According to r2SCAN+rVV10, PaCeRb₂S₄ (No. 10) has a net magnetization of 0.00 μ_B/atom. According to r2SCAN, Zn₅Pd₆Ti (No. 10) has an Im ε_inter at ħω = 3 eV of 13 and an Im ε_inter at ħω = 5 eV of 6.7. According to r2SCAN, Ga₃PtSc₄ (No. 25) has a Re(ε) at 633 nm of -4.6 and an imaginary part of the dielectric function at 633 nm of 15. According to r2SCAN, MgCd3O4 (Pmmm) has an electron effective mass for density of states calculations of 0.19 mₑ, a conduction-band effective DOS at 300 K of 2.1e+18 cm^-3, an energy separation to the next conduction band of 3.93 eV, a hole effective mass mp* of 0.88 mₑ, a hole density-of-states effective mass of 2.0 mₑ and an effective valence band density of states (300 K) of 7.3e+19 cm^-3. At the r2SCAN+rVV10 level, Tl2CeU2Se6 (C2/m) shows an absolute value of the spin moment μS at the Ce site (SOC included) of 1.03 μB, an absolute value of the spin moment μS at the U site (SOC included) of 2.20 μB and a net μ_spin (SOC) of 5.75 μB per formula unit. According to r2SCAN, Mn6FeIr (P4/mmm) has a Re(ε) at 633 nm of 3.0 and an imaginary part of the dielectric function at 633 nm of 31. According to r2SCAN, SrPt5Al2 (Immm) has an absolute value of the nuclear quadrupole coupling constant of aluminum of 7.07 MHz and a highest NQR transition frequency for Al of 1.89 MHz. At the r2SCAN level, LuRaSi₄N₇ (No. 186) shows a ΔE_hull of 0.0 meV per atom, a cohesive energy Ec of 5.90 eV per atom, a mass per unit volume of 6.51 g/cm³ and a ΔHf (incl. SOC) of -1.439 eV per atom. At the r2SCAN level, LaPdGa3 (Cmcm) shows an absolute value of the nuclear quadrupole coupling constant of palladium of 83.3 MHz and a highest NQR transition frequency for Pd of 24.9 MHz. At the r2SCAN level, TiYP (No. 129) shows a volume magnetization μ0M of 0.11 T and a spin polarisation at the Fermi level of -4 %. According to r2SCAN, NbRu5Si4 (P4/mmm) (remark: metallic, and in good metals electrons carry most of the heat) has a Pugh's ductility index (B/G) of 2.74, a longitudinal elastic wave velocity (vl) of 6.65 km/s, a transverse elastic wave velocity vt of 3.30 km/s, a mean sound velocity vm of 3.70 km/s, a T_Debye of 469 K and a minimum lattice contribution to the thermal conductivity of 1.3 W m⁻¹ K⁻¹. At the r2SCAN level, KSrBP2O8 (Cc) shows a nearest-neighbour B–O distance of 1.44 Å, a nearest-neighbour P–O distance of 1.50 Å, a nearest-neighbour Sr–O distance of 2.44 Å and a nearest-neighbour K–O distance of 2.76 Å.